Relaxed structures from a DFT study of Sc(acac)3 adsorbed on Al/Sc-terminated Al3Sc(111) precovered with 3.4 C2H5 per nm²

They can include metastable forms and reference structures, such as a clean host or a free molecule. Learned potentials proposed many of the starting structures, and made any amorphous part.

A slab (Al84C29H56O6Sc29), relaxed in rev-vdW-DF2 with the first 56 atoms held:
204
Lattice="15.3199 0 0 -7.66 13.2674 0 0 0 30" pbc="T T F"
Sc 0 0 6
Al 7.66 0 6
Al 2.736 0.948 6
Al 10.396 0.948 6
Sc 5.471 1.895 6
Al 13.131 1.895 6
Al 0.547 2.843 6
Al 8.207 2.843 6
Al 3.283 3.791 6
Sc 10.943 3.791 6
Al -1.641 4.738 6
Al 6.019 4.738 6
Sc 1.094 5.686 6
Al 8.754 5.686 6
Al -3.83 6.634 6
Al 3.83 6.634 6
Al -1.094 7.581 6
Sc 6.566 7.581 6
Al 1.641 8.529 6
Al 9.301 8.529 6
Sc -3.283 9.477 6
Al 4.377 9.477 6
Al -0.547 10.424 6
Al 7.113 10.424 6
Al -5.471 11.372 6
Sc 2.189 11.372 6
Al -2.736 12.32 6
Al 4.924 12.32 6
Al 6.019 0.316 8.364
Al 13.678 0.316 8.364
Al 1.094 1.264 8.364
Sc 8.754 1.264 8.364
Al 3.83 2.211 8.364
Al 11.49 2.211 8.364
Sc -1.094 3.159 8.364
Al 6.566 3.159 8.364
Al 1.641 4.107 8.364
Al 9.301 4.107 8.364
Sc 4.377 5.054 8.364
Al 12.037 5.054 8.364
Al -0.547 6.002 8.364
Al 7.113 6.002 8.364
Al 2.189 6.95 8.364
Sc 9.848 6.95 8.364
Al -2.736 7.897 8.364
Al 4.924 7.897 8.364
Sc 0 8.845 8.364
Al 7.66 8.845 8.364
Al -4.924 9.793 8.364
Al 2.736 9.793 8.364
Al -2.189 10.74 8.364
Sc 5.471 10.74 8.364
Al 0.547 11.688 8.364
Al 8.207 11.688 8.364
Sc -4.377 12.636 8.364
Al 3.283 12.636 8.364
Al -0.514 1.575 10.737
Sc 2.236 2.502 10.735
Al 4.937 3.473 10.739
Al 12.572 3.452 10.717
Sc 7.655 4.411 10.655
Al 2.72 5.35 10.703
Al 8.165 7.238 10.748
Al 0.56 7.276 10.741
Sc 3.306 8.206 10.733
Al -1.687 9.133 10.73
Sc 8.785 10.088 10.738
Al -3.808 11.047 10.743
Al 3.792 11.054 10.742
Sc -1.062 11.987 10.716
Al -6.028 12.931 10.72
Al 4.347 0.57 10.803
Sc 12.067 0.627 10.776
Al 7.127 1.571 10.755
Al 9.826 2.508 10.8
Al -0.022 4.355 10.794
Al 10.389 5.371 10.814
Sc -2.173 6.279 10.794
Al 5.424 6.274 10.824
Al -4.414 8.175 10.814
Al 6.035 9.156 10.763
Al 1.053 10.057 10.841
Al 6.519 11.94 10.811
Al 1.658 12.98 10.784
Al 7.629 0.153 13.101
Sc 5.375 1.882 13.113
Al 13.168 2.05 13.065
Al 0.603 2.739 13.125
Al 3.285 3.951 13.071
Al 6.021 4.655 13.122
Sc 1.062 5.678 13.077
Al 8.65 5.713 13.085
Al -1.086 7.747 13.063
Al 1.648 8.449 13.13
Al 4.369 9.65 13.062
Al 7.135 10.351 13.11
Al -5.484 11.546 13.079
Al -2.728 12.241 13.079
Sc 7.579 13.248 13.103
Al 10.348 0.964 13.21
Al 8.171 2.849 13.172
Sc 10.94 3.842 13.219
Al 11.521 6.547 13.212
Sc 6.456 7.562 13.244
Al 9.276 8.482 13.248
Sc -3.385 9.463 13.216
Sc 2.082 11.387 13.246
Al -1.521 4.675 13.251
Al 3.792 6.64 13.304
Al -0.586 10.432 13.276
Al 4.863 12.35 13.344
Al 2.7 0.941 13.379
C 3.792 1.504 15.126
C -0.505 5.249 15.075
H 0.572 5.561 15.148
C -5.196 9.095 15.134
H 4.687 2.183 15.166
C 11.324 5.64 15.158
C 4.705 7.089 15.174
C 0.277 10.902 15.171
C 5.845 12.816 15.15
H 6.899 13.195 15.204
H -3.381 10.347 15.338
H 11.678 3.459 15.369
H 9.932 3.939 15.351
H -1.038 6.157 15.412
H 6.87 6.723 15.411
H 6.416 8.478 15.398
H 9.451 9.929 15.401
H 2.434 10.511 15.433
H 2.004 12.273 15.369
H 12.91 0.415 15.501
H 3.015 2.178 15.536
H 10.562 6.345 15.532
H 3.982 7.849 15.522
H -3.069 8.57 15.452
H -0.449 11.662 15.511
H -3.033 5.938 15.603
H 4.414 6.122 15.624
H 9.725 8.197 15.641
H -0.023 9.933 15.609
C 10.952 4.251 15.678
C 6.085 7.459 15.711
C -3.801 9.373 15.695
C 1.658 11.264 15.709
H -0.17 3.221 15.831
H 6.949 3.495 15.855
H 6.356 10.815 15.883
H -2.72 13.064 15.889
H 1.603 7.729 16.05
C 4.027 0.365 16.131
C -0.656 4.158 16.146
H -4.472 12.918 16.128
C 5.738 11.679 16.178
H 4.7 11.319 16.27
H 0.841 1.194 16.438
H -1.712 3.929 16.351
H 10.931 4.194 16.777
H 6.112 7.477 16.813
H -3.789 9.465 16.793
H 1.693 11.328 16.808
C 7.282 3.711 16.886
H 7.506 4.79 16.919
H 8.198 3.144 17.097
H -0.186 4.471 17.095
C 1.389 7.817 17.133
H 4.134 0.763 17.156
H 6.071 11.998 17.181
H 0.399 7.362 17.289
H 1.354 8.879 17.406
C 0.696 0.965 17.504
O 5.047 3.966 17.627
H 1.325 0.088 17.735
H -0.352 0.697 17.691
O 2.444 5.788 17.745
O 2.172 2.769 17.937
C 6.179 3.408 17.856
C 2.414 7.056 17.924
C 1.144 2.127 18.348
Sc 3.358 4.241 18.836
C 3.272 7.749 18.798
H 3.202 8.836 18.824
C 6.428 2.553 18.944
H 7.409 2.084 19.008
C 0.442 2.435 19.526
C 4.199 7.125 19.65
H -0.436 1.836 19.766
O 4.325 5.859 19.764
C 5.493 2.273 19.956
O 4.332 2.803 20.024
O 1.797 4.245 20.239
H 6.156 7.694 20.291
C 0.79 3.477 20.403
H 4.97 9.038 20.355
C 5.111 7.962 20.51
H 6.843 0.871 20.936
H 5.096 0.49 21.062
C 5.841 1.3 21.052
C -0.054 3.744 21.623
H -0.413 4.784 21.592
H 4.935 7.717 21.569
H -0.909 3.064 21.703
H 5.77 1.81 22.024
H 0.575 3.65 22.521

A slab (Al84C14H35Sc28), relaxed in rev-vdW-DF2 with the first 56 atoms held:
161
Lattice="15.3199 0 0 -7.66 13.2674 0 0 0 30" pbc="T T F"
Sc 0 0 6
Al 7.66 0 6
Al 2.736 0.948 6
Al 10.396 0.948 6
Sc 5.471 1.895 6
Al 13.131 1.895 6
Al 0.547 2.843 6
Al 8.207 2.843 6
Al 3.283 3.791 6
Sc 10.943 3.791 6
Al -1.641 4.738 6
Al 6.019 4.738 6
Sc 1.094 5.686 6
Al 8.754 5.686 6
Al -3.83 6.634 6
Al 3.83 6.634 6
Al -1.094 7.581 6
Sc 6.566 7.581 6
Al 1.641 8.529 6
Al 9.301 8.529 6
Sc -3.283 9.477 6
Al 4.377 9.477 6
Al -0.547 10.424 6
Al 7.113 10.424 6
Al -5.471 11.372 6
Sc 2.189 11.372 6
Al -2.736 12.32 6
Al 4.924 12.32 6
Al 6.019 0.316 8.364
Al 13.678 0.316 8.364
Al 1.094 1.264 8.364
Sc 8.754 1.264 8.364
Al 3.83 2.211 8.364
Al 11.49 2.211 8.364
Sc -1.094 3.159 8.364
Al 6.566 3.159 8.364
Al 1.641 4.107 8.364
Al 9.301 4.107 8.364
Sc 4.377 5.054 8.364
Al 12.037 5.054 8.364
Al -0.547 6.002 8.364
Al 7.113 6.002 8.364
Al 2.189 6.95 8.364
Sc 9.848 6.95 8.364
Al -2.736 7.897 8.364
Al 4.924 7.897 8.364
Sc 0 8.845 8.364
Al 7.66 8.845 8.364
Al -4.924 9.793 8.364
Al 2.736 9.793 8.364
Al -2.189 10.74 8.364
Sc 5.471 10.74 8.364
Al 0.547 11.688 8.364
Al 8.207 11.688 8.364
Sc -4.377 12.636 8.364
Al 3.283 12.636 8.364
Sc 12.079 0.652 10.683
Sc 2.221 2.518 10.723
Al 2.766 5.389 10.722
Al 10.393 5.352 10.715
Al 0.546 7.273 10.706
Al 8.21 7.265 10.741
Al 6 9.174 10.7
Sc -1.076 11.994 10.7
Al 6.563 12.015 10.719
Al 7.099 1.538 10.781
Al -0.531 1.627 10.809
Al 9.854 2.468 10.783
Al 4.953 3.495 10.827
Al 12.573 3.498 10.757
Al -0.031 4.403 10.761
Sc 7.674 4.388 10.778
Sc -2.22 6.324 10.756
Al 5.463 6.326 10.76
Al -4.408 8.175 10.832
Sc 3.287 8.227 10.758
Al -1.622 9.159 10.765
Al 1.073 10.094 10.754
Sc 8.726 10.109 10.752
Al -3.836 11.048 10.799
Al 3.864 11.038 10.77
Al -6.026 12.947 10.784
Al 1.654 12.957 10.784
Al 4.367 0.593 10.877
Al 3.245 3.94 13
Sc 1.101 5.704 13.027
Al 8.82 5.787 13.004
Al 6.943 10.496 13.034
Al 4.89 12.282 12.98
Al 10.451 0.827 13.13
Al 8.355 2.722 13.142
Al 0.571 2.907 13.133
Al -0.969 7.567 13.052
Sc 6.593 7.64 13.07
Al 1.556 8.473 13.085
Sc 2.213 11.287 13.123
Sc 15.256 0.059 13.209
Al 13.139 1.905 13.234
Sc 10.91 3.751 13.159
Al -1.644 4.712 13.22
Al 3.896 6.627 13.229
Al 9.184 8.655 13.234
Sc -3.291 9.404 13.191
Al -0.534 10.407 13.232
Al -5.422 11.418 13.175
Al -2.686 12.245 13.166
Al 0.021 13.265 13.248
Al 2.716 0.976 13.316
Sc 5.458 1.951 13.279
Al 6.1 4.792 13.281
Al 11.445 6.625 13.29
Al 4.393 9.465 13.367
C 9.227 3.378 15.043
C -3.465 7.914 15.041
C 13.786 1.115 15.131
C 5.868 3.741 15.108
C 8.289 8.271 15.119
H -2.481 8.451 15.074
C 3.383 10.059 15.145
C 3.55 1.194 15.231
H 4.843 3.344 15.207
H 11.428 3.943 15.23
H 7.287 7.772 15.19
H -4.249 8.691 15.215
H 2.466 10.703 15.212
H 0.592 0.528 15.332
H 6.559 2.896 15.315
H 8.681 4.288 15.33
H 7.09 12.409 15.331
H 4.658 1.235 15.355
H 12.813 0.719 15.474
H 8.661 2.527 15.47
H 8.969 7.49 15.505
H 3.013 9.078 15.498
H 3.342 0.162 15.569
H 13.919 2.116 15.579
C 14.89 0.199 15.651
C 10.595 3.364 15.73
H 2.931 3.232 15.841
H 7.577 10.239 15.773
H 10.97 2.343 15.877
H 4.791 11.582 15.858
H 5.256 5.561 16.149
H -2.672 6.205 16.141
C 8.278 9.454 16.097
C 2.888 2.189 16.196
C 6.011 4.765 16.248
H 6.998 5.253 16.245
C -3.473 6.956 16.234
H 9.272 9.923 16.174
C 4.387 10.606 16.172
H 1.819 1.962 16.326
H 10.893 6.412 16.306
H 5.237 9.919 16.297
H 10.547 3.86 16.713
H 14.95 0.164 16.75
H 7.977 9.138 17.111
H 3.354 2.158 17.196
H 5.872 4.289 17.234
H -3.321 7.496 17.184
H 3.917 10.741 17.161
